Computed values

compound & system & theory & bulk resistivity at room temperature [μΩ-cm] \\
\hline
B2 RuGa & at 3 gigapascals & r2SCAN & 10 \\